According to r2SCAN with HSE06 band edges, a Hf substitutional on Si (Hf_{Si}) in alpha-N4Si3 (on the 6c site with 4 N neighbours at a mean 1.74 Å, in the growth that favours it most, with chemical potentials relative to the elements of -2.99 eV for Hf and -1.6 eV for Si) (remark: not converged with the cell's size; not checked against measurements) has a formation energy with Fermi level at valence band top (charge 0) of 1.64 eV, a formation energy with Fermi level at valence band top (charge -1) of 6.95 eV, a formation energy with Fermi level at valence band top (charge -2) of 12.60 eV and a formation energy with Fermi level in mid gap of 1.64 eV.
At the transition-state theory on r2SCAN+rVV10 level, the reaction C6H4N3* + H* → benzotriazole at a full inhibitor layer of benzotriazole (bound by benzotriazole + OH* → C6H4N3* + H2O; 2.1 per nm²) on amorphous SiO2 with 4.1 OH/nm² (1.45 nm² cell) (remark: this method missed its lab check on layers' densities and losses; one patch of a glass that a learned potential made; the slab has a lower form) shows a Arrhenius activation energy of desorption of the gaseous product (250 °C) of 0.80 eV, a log10 of the prefactor of desorption of the gaseous product in s⁻¹ (250 °C) of 17.2 and a log10 of the rate constant of desorption of the gaseous product in s⁻¹ (250 °C) of 9.4.
According to r2SCAN+rVV10, the band of the in-plane vibration of H bonded to three Ru (the lower in wavenumber of 2 such; one mode per cell) at the reacting site before the step Me* + H* → CH4 (earlier: CH4 dissociates at a bond to H) on Ru(0001) with no preadsorbed species (1.0 nm² cell) (remark: not checked against measurements) has an infrared intensity (per cell, field normal to the surface) of 0.4 km/mol.
According to a collision-limit estimate on CCSD(T)//PBE0-D3(BJ), the gas-phase reaction BH2Et → BH2 + Et (remark: not checked against measurements) has a log10 of an upper bound on the high-pressure rate constant in s⁻¹ (200 °C) of -27.7, a log10 of an upper bound on the high-pressure rate constant in s⁻¹ (300 °C) of -19.5 and a log10 of an upper bound on the high-pressure rate constant in s⁻¹ (400 °C) of -13.8.
According to transition-state theory on optB88-vdW//r2SCAN+rVV10, methoxo(methyl)bis(methylcyclopentadienyl)hafnium adsorbed on a full inhibitor layer of bis(dimethylamino)dimethylsilane (bound by SiMe2(NMe2)2 → SiC4H12N* + C2H6N*; 1.3 per nm²), less one molecule per cell, on W (110), bare (1.48 nm² cell) (remark: not checked against measurements; with estimated vibrations) has a Arrhenius activation energy of molecular desorption (250 °C) of 1.60 eV, a log10 of the rate constant of molecular desorption in s⁻¹ (150 °C) of 3.0, a log10 of the rate constant of molecular desorption in s⁻¹ (250 °C) of 6.7 and a log10 of the rate constant of molecular desorption in s⁻¹ (350 °C) of 9.1.
According to LC-ωPBE, a Si dangling bond (backed by three Si, a centre of the Pb family) near the interface of SiO2 on (001) silicon (model 3) (0.9 Å into the Si from interface 1, total charge 0, reaction: Si• + H2 → Si-H + H) (remark: one path at one site in one model; the released atom ends up bonded, not free; the same calculation in HSE06 missed its lab check) has an energy of the initial state relative to the neutral dangling bond alone and H2 in the gas of 0.12 eV, an energy of the transition state relative to the neutral dangling bond alone and H2 in the gas of 1.14 eV, an energy of the final state relative to the neutral dangling bond alone and H2 in the gas of 0.73 eV and a reaction energy from separated reactants to separated products of 0.96 eV.
According to r2SCAN + T-matrix and Boltzmann transport, interstitial B in 3C-SiC (F-43m) (charge +1, no free-carrier scattering, 1e20 defects/cm³) (remark: this method missed its lab check on dopants that give free carriers; the defect's scattering is probably a little low; may not be converged in the phonon mesh) has a lattice thermal conductivity at 200 K of 496 W/(m K), a lattice thermal conductivity at 400 K of 224 W/(m K) and a lattice thermal conductivity at 600 K of 150 W/(m K).
At the r2SCAN meta-GGA level, a La substitutional on Hf (La_{Hf}) in hafnon (HfO4Si) (charge -1, atom: O with 1 Si at 1.60 Å, 1 Hf at 2.14 Å and 1 La at 2.31 Å, 2.3 Å from the defect) shows a Bader charge of O (ground state) of -1.49 e and a change in the Bader charge of O (from the perfect crystal) of -0.01 e.
At the harmonic transition-state theory on r2SCAN+rVV10//rev-vdW-DF2 level, the reaction AlH(CH3)2* → AlH(CH3)* + CH3* on Al-terminated θ-CuAl2(001) precovered with 6.8 CH3 per nm² (1.46 nm² cell) (remark: the same calculation in rev-vdW-DF2 missed its lab check on clean surfaces' barriers; the saddle has no imaginary mode on a rigid slab; the surface itself rearranges; the layer rearranges into a higher form than its reference, and a lower one may exist) shows a log10 of the reaction probability per collision from the gas (300 °C, if the layer doesn't block it) of -0.3.
At the HSE06 hybrid DFT level, a Ge substitutional on P (Ge_{P}) in AsIn4P3 (P-43m) (an ordered alloy) shows a distance from the Ge atom to its nearest neighbour, In (charge 0) of 2.59 Å and a displacement of the Ge atom from the lattice site (charge 0) of 0.07 Å.
According to ωB97M-V//r2SCAN+rVV10, MeCHO adsorbed on hydroxylated anatase TiO2(001), with 4.7 terminal OH per nm² (coverage 0.78 per nm², intact) (remark: not checked against measurements; the real surface's reconstruction is left out; at best metastable, as a reacted form is lower in r2SCAN+rVV10) has an adsorption energy (negative if bound) of -0.71 eV.
According to CCSD(T)//ωB97X-D3(BJ), cleavage of the Mo(O)H–O bond in gas-phase MoO2H (remark: not checked against measurements; some of this molecule's thresholds have a large triples correction) has a bond dissociation energy at 0 K of 6.57 eV.